DFT results

When Y8PtSe4S3 (space group R-3m, no. 166) is calculated with r2SCAN meta-GGA, the ħω_p is 2.63 eV, the √⟨v_F²⟩ is 4.28 ×10⁵ m/s, the ρ·λ is 34.7 ×10⁻¹⁶ Ω m², the smallest principal plasma frequency is 2.60 eV, the plasma frequency along the direction where it is highest is 2.69 eV and the figure of merit ρλ along the optimal transport axis is 32.1 ×10⁻¹⁶ Ω m². We ran r2SCAN meta-GGA on the lanthanum rhodium carbide LaRhC2 (space group Amm2, no. 38) and found that its ħω_p is 1.54 eV, its √⟨v_F²⟩ is 3.03 ×10⁵ m/s, its ρ·λ is 65.6 ×10⁻¹⁶ Ω m², its smallest principal plasma frequency is 1.31 eV, its plasma frequency along the direction where it is highest is 1.67 eV and its figure of merit ρλ along the optimal transport axis is 59.5 ×10⁻¹⁶ Ω m². When FeNi2Ir (space group P4/mmm) is calculated with r2SCAN meta-GGA, the ħω_p is 5.55 eV, the √⟨v_F²⟩ is 5.23 ×10⁵ m/s, the ρ·λ is 9.35 ×10⁻¹⁶ Ω m², the smallest principal plasma frequency is 5.39 eV, the plasma frequency along the direction where it is highest is 5.86 eV and the figure of merit ρλ along the optimal transport axis is 7.89 ×10⁻¹⁶ Ω m². When LaFeSn2 (space group P-1) is calculated with r2SCAN meta-GGA, the ħω_p is 2.02 eV, the √⟨v_F²⟩ is 3.26 ×10⁵ m/s, the ρ·λ is 42.5 ×10⁻¹⁶ Ω m², the smallest principal plasma frequency is 1.66 eV, the plasma frequency along the direction where it is highest is 2.52 eV and the figure of merit ρλ along the optimal transport axis is 28.3 ×10⁻¹⁶ Ω m². We ran r2SCAN meta-GGA on the La-Au-Zn compound La2AuZn2 (space group C2/m, no. 12) and found that its ħω_p is 2.47 eV, its √⟨v_F²⟩ is 2.94 ×10⁵ m/s, its ρ·λ is 25.6 ×10⁻¹⁶ Ω m², its smallest principal plasma frequency is 2.14 eV, its plasma frequency along the direction where it is highest is 2.64 eV and its figure of merit ρλ along the optimal transport axis is 22.6 ×10⁻¹⁶ Ω m². We ran r2SCAN meta-GGA on the zirconium manganese antimonide ZrMnSb2 (space group C2/m, no. 12) and found that its ħω_p is 2.28 eV, its √⟨v_F²⟩ is 3.56 ×10⁵ m/s, its ρ·λ is 36.0 ×10⁻¹⁶ Ω m², its smallest principal plasma frequency is 1.49 eV, its plasma frequency along the direction where it is highest is 3.10 eV and its figure of merit ρλ along the optimal transport axis is 20.5 ×10⁻¹⁶ Ω m². When SrAu2Al3 (space group C2/m) is calculated with r2SCAN meta-GGA, the ħω_p is 4.36 eV, the √⟨v_F²⟩ is 6.27 ×10⁵ m/s, the ρ·λ is 17.8 ×10⁻¹⁶ Ω m², the smallest principal plasma frequency is 3.31 eV, the plasma frequency along the direction where it is highest is 5.66 eV and the figure of merit ρλ along the optimal transport axis is 11.4 ×10⁻¹⁶ Ω m². We ran r2SCAN+rVV10 on the strontium yttrium magnesium telluride Sr3Y3MgTe8 (space group R-3m, no. 166) and found that its ħω_p is 2.23 eV, its √⟨v_F²⟩ is 5.25 ×10⁵ m/s, its ρ·λ is 52.4 ×10⁻¹⁶ Ω m², its smallest principal plasma frequency is 2.12 eV, its plasma frequency along the direction where it is highest is 2.28 eV and its figure of merit ρλ along the optimal transport axis is 50.6 ×10⁻¹⁶ Ω m². We ran r2SCAN meta-GGA on the tin arsenide SnAs3 (space group Pmm2, no. 25) and found that its ħω_p is 6.00 eV, its √⟨v_F²⟩ is 10.1 ×10⁵ m/s, its ρ·λ is 15.1 ×10⁻¹⁶ Ω m², its smallest principal plasma frequency is 3.48 eV, its plasma frequency along the direction where it is highest is 8.92 eV and its figure of merit ρλ along the optimal transport axis is 7.61 ×10⁻¹⁶ Ω m². When Ba2CuZnO2Se2 (space group P3m1, no. 156) is calculated with r2SCAN meta-GGA, the ħω_p is 1.56 eV, the √⟨v_F²⟩ is 2.36 ×10⁵ m/s, the ρ·λ is 52.3 ×10⁻¹⁶ Ω m², the smallest principal plasma frequency is 0.13 eV, the plasma frequency along the direction where it is highest is 1.90 eV and the figure of merit ρλ along the optimal transport axis is 35.1 ×10⁻¹⁶ Ω m². We ran r2SCAN meta-GGA on the Y-Mg-Pt-Ga compound Y3Mg3Pt2Ga (space group P-62m, no. 189) and found that its ħω_p is 3.79 eV, its √⟨v_F²⟩ is 4.12 ×10⁵ m/s, its ρ·λ is 15.6 ×10⁻¹⁶ Ω m², its smallest principal plasma frequency is 2.50 eV, its plasma frequency along the direction where it is highest is 5.52 eV and its figure of merit ρλ along the optimal transport axis is 7.69 ×10⁻¹⁶ Ω m². We ran r2SCAN meta-GGA on the Co-Ni-Pt compound Co2Ni3Pt4 (space group C2/m, no. 12) and found that its ħω_p is 5.51 eV, its √⟨v_F²⟩ is 4.44 ×10⁵ m/s, its ρ·λ is 9.45 ×10⁻¹⁶ Ω m², its smallest principal plasma frequency is 4.41 eV, its plasma frequency along the direction where it is highest is 6.62 eV and its figure of merit ρλ along the optimal transport axis is 6.12 ×10⁻¹⁶ Ω m². We ran r2SCAN meta-GGA on the Sr-Au-Ga compound Sr3Au4Ga4 (space group Immm, no. 71) and found that its ħω_p is 4.25 eV, its √⟨v_F²⟩ is 5.66 ×10⁵ m/s, its ρ·λ is 16.8 ×10⁻¹⁶ Ω m², its smallest principal plasma frequency is 3.17 eV, its plasma frequency along the direction where it is highest is 4.76 eV and its figure of merit ρλ along the optimal transport axis is 13.1 ×10⁻¹⁶ Ω m². We ran r2SCAN meta-GGA on the barium chromium sulfide BaCrS2 (space group P4/nmm, no. 129) and found that its ħω_p is 0.51 eV, its √⟨v_F²⟩ is 2.07 ×10⁵ m/s, its ρ·λ is 413 ×10⁻¹⁶ Ω m², its smallest principal plasma frequency is 0.03 eV, its plasma frequency along the direction where it is highest is 0.62 eV and its figure of merit ρλ along the optimal transport axis is 276 ×10⁻¹⁶ Ω m². When the Ba-Pd-Zn compound Ba6Pd2Zn (space group P-31m, no. 162) is calculated with r2SCAN meta-GGA, the ħω_p is 1.80 eV, the √⟨v_F²⟩ is 3.48 ×10⁵ m/s, the ρ·λ is 54.8 ×10⁻¹⁶ Ω m², the smallest principal plasma frequency is 1.54 eV, the plasma frequency along the direction where it is highest is 2.23 eV and the figure of merit ρλ along the optimal transport axis is 37.5 ×10⁻¹⁶ Ω m². When the La-Pt-Au compound La5Pt5Au2 (space group C2/m, no. 12) is calculated with r2SCAN meta-GGA, the ħω_p is 2.80 eV, the √⟨v_F²⟩ is 3.64 ×10⁵ m/s, the ρ·λ is 24.7 ×10⁻¹⁶ Ω m², the smallest principal plasma frequency is 2.31 eV, the plasma frequency along the direction where it is highest is 3.06 eV and the figure of merit ρλ along the optimal transport axis is 21.6 ×10⁻¹⁶ Ω m². We ran r2SCAN meta-GGA on the Sc-V-Co compound Sc2VCo3 (space group R-3m, no. 166) and found that its ħω_p is 4.25 eV, its √⟨v_F²⟩ is 3.76 ×10⁵ m/s, its ρ·λ is 10.6 ×10⁻¹⁶ Ω m², its smallest principal plasma frequency is 3.95 eV, its plasma frequency along the direction where it is highest is 4.81 eV and its figure of merit ρλ along the optimal transport axis is 8.57 ×10⁻¹⁶ Ω m². When La2Cu3AgAs4 (space group P-4m2) is calculated with r2SCAN meta-GGA, the ħω_p is 3.80 eV, the √⟨v_F²⟩ is 8.68 ×10⁵ m/s, the ρ·λ is 32.2 ×10⁻¹⁶ Ω m², the smallest principal plasma frequency is 0.78 eV, the plasma frequency along the direction where it is highest is 4.62 eV and the figure of merit ρλ along the optimal transport axis is 22.0 ×10⁻¹⁶ Ω m². We ran r2SCAN meta-GGA on the Fe-Rh-Pt compound FeRh4Pt (space group P4/mmm, no. 123) and found that its ħω_p is 4.82 eV, its √⟨v_F²⟩ is 3.40 ×10⁵ m/s, its ρ·λ is 7.85 ×10⁻¹⁶ Ω m², its smallest principal plasma frequency is 3.56 eV, its plasma frequency along the direction where it is highest is 5.34 eV and its figure of merit ρλ along the optimal transport axis is 6.59 ×10⁻¹⁶ Ω m². When the Ba-Ca-Mg compound Ba2CaMg (space group Imm2, no. 44) is calculated with r2SCAN meta-GGA, the ħω_p is 2.06 eV, the √⟨v_F²⟩ is 3.29 ×10⁵ m/s, the ρ·λ is 41.1 ×10⁻¹⁶ Ω m², the smallest principal plasma frequency is 1.77 eV, the plasma frequency along the direction where it is highest is 2.46 eV and the figure of merit ρλ along the optimal transport axis is 31.8 ×10⁻¹⁶ Ω m². When Y3MgIr2PtZn2 (space group Amm2, no. 38) is calculated with r2SCAN meta-GGA, the ħω_p is 3.43 eV, the √⟨v_F²⟩ is 3.79 ×10⁵ m/s, the ρ·λ is 17.2 ×10⁻¹⁶ Ω m², the smallest principal plasma frequency is 3.01 eV, the plasma frequency along the direction where it is highest is 4.04 eV and the figure of merit ρλ along the optimal transport axis is 12.3 ×10⁻¹⁶ Ω m². When SrFe2IrO6(O2) (space group P-1) is calculated with r2SCAN+U, the ħω_p is 0.55 eV, the √⟨v_F²⟩ is 1.42 ×10⁵ m/s, the ρ·λ is 257 ×10⁻¹⁶ Ω m², the smallest principal plasma frequency is 0.04 eV, the plasma frequency along the direction where it is highest is 0.68 eV and the figure of merit ρλ along the optimal transport axis is 168 ×10⁻¹⁶ Ω m². When the scandium hafnium tin carbide ScHf3Sn2C2 (space group P3m1, no. 156) is calculated with r2SCAN meta-GGA, the ħω_p is 4.53 eV, the √⟨v_F²⟩ is 6.58 ×10⁵ m/s, the ρ·λ is 16.7 ×10⁻¹⁶ Ω m², the smallest principal plasma frequency is 2.90 eV, the plasma frequency along the direction where it is highest is 5.16 eV and the figure of merit ρλ along the optimal transport axis is 13.6 ×10⁻¹⁶ Ω m². We ran r2SCAN meta-GGA on Ca5Pd2Ge (space group I4/mcm) and found that its ħω_p is 2.36 eV, its √⟨v_F²⟩ is 3.31 ×10⁵ m/s, its ρ·λ is 31.6 ×10⁻¹⁶ Ω m², its smallest principal plasma frequency is 2.34 eV, its plasma frequency along the direction where it is highest is 2.39 eV and its figure of merit ρλ along the optimal transport axis is 29.0 ×10⁻¹⁶ Ω m².